- hexagonal Zn2CuCa2P3 (space group P63/mmc), hole transport: r2SCAN with spin–orbit coupling (remark: The undoped crystal's own electrons and holes change the coefficient by 10 μV/K or more up to 10¹⁹ per cm³ at 600 K and up to 10¹⁹ at 900 K, and the second set's often at heavier doping and lower temperature too. Those values hang on the gap, and on giving electrons and holes the same relaxation time. r2SCAN usually makes a gap too narrow. HSE06 gives these bands a gap of 0.88 eV) maximum PF/τ at 300 K 8.1 ×10¹⁰ W/(m K² s), maximum PF/τ at 600 K 19 ×10¹⁰ W/(m K² s), maximum PF/τ at 900 K 28 ×10¹⁰ W/(m K² s)
- monoclinic FeCaO2I (space group C2/m): r2SCAN with spin–orbit coupling m_orb(Fe) for M ∥ [0.63 1 −0.40] 0.018 Bohr magnetons, m_orb(Fe) for M ∥ [−0.12 1 0.12] 0.017 Bohr magnetons
- Au4SnP10 (space group R3m): r2SCAN rms vibrational amplitude of gold in the c direction at 298 K 0.101 Å, rms vibrational amplitude of gold in a direction perpendicular to c at 298 K 0.193 Å, rms vibrational amplitude of tin in the c direction at 298 K 0.211 Å, rms vibrational amplitude of tin in a direction perpendicular to c at 298 K 0.096 Å, rms vibrational amplitude of phosphorus in the c direction at 298 K 0.081 Å, rms vibrational amplitude of phosphorus in a direction perpendicular to c at 298 K 0.088 Å
- monoclinic CaH2P4O12 (space group P21/c): r2SCAN Frohlich coupling strength for holes 10.4
- tetragonal CuMnLaSi2 (space group I-4m2): r2SCAN with spin–orbit coupling orbital magnetic moment of manganese with spins along c 0.005 Bohr magnetons, orbital magnetic moment of manganese with spins along the a axis 0.008 Bohr magnetons
- tetragonal SnBa2CsS4Cl (space group I4/mcm): r2SCAN+rVV10 and r2SCAN polaron mass for holes 4.3 m₀
- tetragonal Ag3IrMg4 (space group P4/mmm), Mössbauer hyperfine parameters of 193Ir: r2SCAN Ir quadrupole splitting 1.36 mm/s, Vzz(Ir) 8.80 ×10²¹ V/m², (Vxx − Vyy)/Vzz at the Ir site 0.00
- monoclinic PtFeSe4 (space group C2/m): r2SCAN+rVV10 Fe 3d PDOS per atom integrated over occupied states 6.5, centroid of the occupied Fe 3d PDOS (EF = 0) -2.79 eV, Pt 5d PDOS per atom integrated over occupied states 8.4, centroid of the occupied Pt 5d PDOS (EF = 0) -4.25 eV, Se 4p PDOS per atom integrated over occupied states 4.3, centroid of the occupied Se 4p PDOS (EF = 0) -3.58 eV
- LaTa3O9 (space group Pnma), at 300 K: r2SCAN cutoff frequency for 50% of the phonon heat transport in 100 nm grains 89 cm^-1, cutoff frequency for 90% of the phonon heat transport in 100 nm grains 384 cm^-1
- monoclinic Au2CeCl6 (space group C2/c): r2SCAN+rVV10 Vzz(Au) -29.5 ×10²¹ V/m², (Vxx − Vyy)/Vzz at the Au site 0.33, size of the Au NMR quadrupolar coupling CQ 391 MHz, highest Au NQR frequency 199 MHz
- orthorhombic Sn4SrTe5 (space group Immm), hole transport: HSE06 with spin–orbit coupling (PF/τ)_max (300 K, abs(S) ≥ 100 μV/K) 9.1 ×10¹⁰ W/(m K² s)
- monoclinic IrInF6 (space group C2/m): r2SCAN+rVV10 Vzz(Ir) 8.87 ×10²¹ V/m², (Vxx − Vyy)/Vzz at the Ir site 0.38
- trigonal Bi4GeTe7 (space group P-3m1), conduction electrons: HSE06 with spin–orbit coupling Seebeck coefficient at 900 K and a carrier concentration of 1e+18 cm⁻³ 7 uV/K, Seebeck coefficient at 900 K and a carrier concentration of 1e+19 cm⁻³ -22 uV/K
- orthorhombic Pt3Pd2V3 (space group Immm): r2SCAN with spin–orbit coupling magnetocrystalline anisotropy coefficient 2.55 MJ/m³
- orthorhombic IrFe14Cr (space group Cmmm): r2SCAN size of the Ir NMR quadrupolar coupling CQ 322 MHz, highest Ir NQR frequency 162 MHz
- gallium nitride (000-1) contacted by YCo5: r2SCAN areal energy density of the interface 0.89 J m-2